{"formula": "Rb2Au2I3Cl3", "sg": "#1", "xc": "DFT (PBEsol)", "energy of mixing from RbAuI3 and RbAuCl3 in the C2/m structure [meV/atom]": 4.842, "hole mass (harmonic mean over directions) [m_e]": 0.194}